First-principles data

compound & case & theory & remark & result \\
\hline
bare TiN(100) & reaction [C6H5N]H* + Ru(EtCp)(dmpd) → [C6H5N]Ru(EtCp)* + Hdmpd (Ru(EtCp)(dmpd) = (2,4-dimethylpentadienyl)(ethylcyclopentadienyl)ruthenium) at a full inhibitor layer of aniline (bound by aniline → C6H6N* + ½ H2; 4.5 per nm²), less one molecule per cell,, 1.78 nm² cell & r2SCAN+rVV10 & not checked against measurements; from a constrained structure, not a true saddle & transition-state energy (relative to the separated reactants) 4.17 eV \\
amorphous Si₃N₄ film surface with NH₂ and NH site densities of 4.3 and 4.3 nm⁻², respectively & reaction N-H* + Ru(EtCp)2 → N-Ru(EtCp)* + EtCpH (Ru(EtCp)2 = bis(ethylcyclopentadienyl)ruthenium) at a full inhibitor layer of 1,2,4-triazole (bound by triazole + NH2* → C2H2N3* + NH3; 3.4 per nm²), less one molecule per cell,, 1.16 nm² of surface per supercell & r2SCAN+rVV10 & not checked against measurements; its edge-sharing tetrahedra may be unusually reactive; one patch of a glass that a learned potential made; the slab has a lower form & transition-state energy (relative to the separated reactants) 2.07 eV; activation barrier (from the adsorbed state) 3.19 eV; shift of the transition-state energy by the inhibitor (inhibited less uninhibited surface, each at its best site) 0.45 eV; reaction energy (from the separated reactants to the adsorbed products) 1.12 eV; reaction energy (from the separated reactants to the separated products) 2.02 eV \\
a-SiO₂ (4.1 OH/nm²) & reaction O-H* + HfI4 → O-HfI3* + HI, 1.45 nm² of surface per supercell & rev-vdW-DF2//r2SCAN+rVV10 & r2SCAN+rVV10 missed its lab check on barriers; one patch of a glass that a learned potential made; the slab has a lower form & transition-state energy (relative to the separated reactants) -0.58 eV \\
a-HfO₂ (6.7 OH/nm²) & reaction O-H* + HfCp(NMe2)3 → O-Hf(C5H5)(NMe2)2* + HNMe2 (HfCp(NMe2)3 = (cyclopentadienyl)tris(dimethylamido)hafnium) at a full inhibitor layer of iodoethane (bound by EtI → C2H5* + I*; 1.7 per nm²), 1.19 nm² of surface per supercell & HSE06-D3(BJ)//r2SCAN+rVV10 & not checked against measurements; from a constrained structure, not a true saddle; one patch of a glass that a learned potential made & transition-state energy (relative to the separated reactants) -0.32 eV; activation barrier (from the adsorbed state) 0.85 eV; shift of the transition-state energy by the inhibitor (inhibited less uninhibited surface, each at its best site) 1.43 eV \\
amorphous SiOCN with 11% H (modelled as Si40O40N18C10H14) & reaction Si-N + NH3 → Si-NH2 + H-N of one molecule with one Si-N bond, at one 1.75 Å bond picked for a low transition state and for a low product, with the attacked Si bonded to 2 O and 2 N, and the leaving N to 3 Si at angles of 125° and 126° to the bond & rev-vdW-DF2 on r2SCAN+rVV10 geometries & barely checked against measurements; the glass is a bond-switching model; probably about 0.2 eV too low, to judge by coupled cluster on molecules & transition-state energy (relative to the free gas and the empty glass) 0.48 eV; activation barrier (from the molecule's lowest state beside the bond) 1.11 eV \\
pristine Mo(110) & reaction MoCl5 → MoCl4* + Cl* at a full inhibitor layer of trimethylamine (bound by NMe3 → C3H8N* + ½ H2; 3.3 per nm²), 1.54 nm² of surface per supercell & rev-vdW-DF2//r2SCAN+rVV10 & not checked against measurements; the inhibitors move aside, over an unknown barrier & transition-state energy (relative to the separated reactants) -3.95 eV; activation barrier (from the adsorbed state) 0.04 eV; reaction energy (from the separated reactants to the adsorbed products) -4.18 eV \\
pristine Ru(0001) & reaction HfCp(NMe2)3 → C11H22HfN3* + H* (by C-H scission; HfCp(NMe2)3 = (cyclopentadienyl)tris(dimethylamido)hafnium) at a full inhibitor layer of butylphosphonic acid (bound by BuPO3H2 → PC4H10O3* + ½ H2; 5.7 per nm²), less one molecule per cell,, 1.57 nm² of surface per supercell & rev-vdW-DF2//r2SCAN+rVV10 & not checked against measurements; from a constrained structure, not a true saddle; the reference layer relaxed to a lower form & transition-state energy (relative to the separated reactants) 4.85 eV; activation barrier (from the adsorbed state) 5.41 eV; shift of the transition-state energy by the inhibitor (inhibited less uninhibited surface, each at its best site) 7.18 eV \\
amorphous-phase AlN & reaction Al-N + NH3 → Al-NH2 + H-N of one molecule with one Al-N bond, at one representative 1.9 Å Al–N bond, attacked Al coordinated by 4 N, leaving N by 4 Al at 112°, 116° and 121° to that bond & r2SCAN on r2SCAN+rVV10 geometries & barely checked against measurements; a learned potential made the glass; other bonds change too; probably about 0.2 eV too low, to judge by coupled cluster on molecules; the search is unsure in glasses with a metal; the attacked bond doesn't fully break & transition-state energy (relative to the free gas and the empty glass) 4.46 eV \\
pristine W(110) & reaction Mo(NMe2)4 → Mo(NMe2)3* + NMe2* (Mo(NMe2)4 = tetrakis(dimethylamido)molybdenum), 1.13 nm² of surface per supercell & rev-vdW-DF2//r2SCAN+rVV10 & r2SCAN+rVV10 missed its lab check on barriers; a higher saddle may lie on the way; other bonds change too & transition-state energy (relative to the separated reactants) -4.24 eV \\
a-Al₂O₃ (7.2 OH/nm²) & reaction O-[C3H9Si]* + MoO2Cl2 → O-MoO2Cl* + [C3H9Si]Cl at a full inhibitor layer of hexamethyldisilazane (bound by SiMe3(NHSiMe3) + H* → SiC3H9* + SiC3H11N; 2.7 per nm²), less one molecule per cell,, 1.11 nm² of surface per supercell & optB88-vdW//r2SCAN+rVV10 & not checked against measurements; one patch of a glass that a learned potential made; the slab has a lower form & transition-state energy (relative to the separated reactants) 0.09 eV; activation barrier (from the adsorbed state) 1.29 eV; reaction energy (from the separated reactants to the adsorbed products) -0.81 eV; reaction energy (from the separated reactants to the separated products) -0.15 eV \\
bare Cu(111) & reaction [C2H3O2]* + HfCp(NMe2)3 → NMe2* + [C2H3O2]Hf(C5H5)(NMe2)2* (HfCp(NMe2)3 = (cyclopentadienyl)tris(dimethylamido)hafnium) at a full inhibitor layer of acetic acid (bound by AcOH → C2H3O2* + ½ H2; 6.7 per nm²), 1.48 nm² cell & optB88-vdW//r2SCAN+rVV10 & not checked against measurements; a surface atom is drawn up, over an unknown barrier; from a constrained structure, not a true saddle & transition-state energy (relative to the separated reactants) 1.62 eV; activation barrier (from the adsorbed state) 2.39 eV \\
hydroxylated monoclinic ZrO2(-111), with 4.5 bridging OH per nm² & reaction O-H* + HfCl4 → O-HfCl3* + HCl at a full inhibitor layer of trimethoxy(propyl)silane (bound by Si(nPr)(OMe)3 + H* → SiC5H13O2* + CH4O; 2.3 per nm²), 1.33 nm² cell & r2SCAN+rVV10 & not checked against measurements; other bonds change too & transition-state energy (relative to the separated reactants) 0.65 eV; activation barrier (from the adsorbed state) 1.07 eV; shift of the transition-state energy by the inhibitor (inhibited less uninhibited surface, each at its best site) 3.02 eV; reaction energy (from the separated reactants to the adsorbed products) 0.60 eV; reaction energy (from the separated reactants to the separated products) -0.05 eV \\